We ran r²SCAN ΔSCF on r²SCAN+rVV10 geometries on a surface As atom (bonded to Ga and In, and to O of the adsorbate; 1.1 Å above the adsorbate-free surface's top heavy atom) beside intact adsorbed O2 on clean (110) surface of In₀.₅Ga₀.₅As (surface coverage 0.69 nm⁻²) (remark: its lab check passed, but had no case like this; the alloy is an ordered stand-in; its calibration, in a metal, may not carry over; a bond of the surface opens) and found that its As 3d5/2 core-level binding energy (CLBE, from the surface's pre-adsorption vacuum level, aligned to one measured peak) is 46.25 eV.